First-principles data

At the r2SCAN+D3(BJ) level, CuI2O6 in P21/m shows a lattice constant a of 4.975 angstrom, a unit cell dimension b of 6.305 angstrom and a c of 8.176 angstrom.
According to r²SCAN, As(Ge) in tetragonal WGe₂ in I4/mmm, No. 139 (substituted fraction x = 1/18) has a lattice constant a of 3.322 angstrom, a c of 8.206 angstrom, an avg. dopant–NN distance (10 neighbors) of 2.730 angstrom and an atomic volume change ΔΩ/Ω0 of 0.234 %.
According to r²SCAN, tetragonal Ga₃AlP₄ in I4̄2m, No. 121 has a lattice constant a of 5.462 angstrom and a c of 10.91 angstrom.
At the r²SCAN level, BaHf4S8 in R-3m shows a lattice constant a of 7.233 angstrom and a c of 22.83 angstrom.
According to r²SCAN, I(Te) (site 5 of 6) in monoclinic Cd₂ZnTe₃ in Pm, No. 6 (substituted fraction x = 1/12) has a lattice constant a of 7.971 angstrom, a unit cell dimension b of 4.568 angstrom, a c of 11.13 angstrom, an avg. dopant–NN distance (4 neighbors) of 3.013 angstrom and an atomic volume change ΔΩ/Ω0 of 2.639 %.
At the r²SCAN level, Sc(Hf) (site 1 of 2) in monoclinic Hf₄NbC₅ in C2/m, No. 12 (substituted fraction x = 1/12) shows a lattice constant a of 5.641 angstrom, a unit cell dimension b of 3.257 angstrom, a c of 13.44 angstrom, an avg. dopant–NN distance (6 neighbors) of 2.338 angstrom and an atomic volume change ΔΩ/Ω0 of 0.073 %.
According to r²SCAN, Ge(In) (next to 6 Pd) in trigonal Y₂PtPd₃In₂ in P3m1, No. 156 (substituted fraction x = 1/8) has a lattice constant a of 4.544 angstrom, a c of 8.968 angstrom, an avg. dopant–NN distance (6 neighbors) of 2.640 angstrom and an atomic volume change ΔΩ/Ω0 of -1.024 %.
At the r²SCAN level, cubic TaNbWRu in F4̄3m, No. 216 shows a lattice constant a of 6.383 angstrom, a calculated density of 14.27 g cm⁻³, an average nearest-neighbor distance of 2.764 angstrom and a shortest interatomic distance of 2.764 angstrom.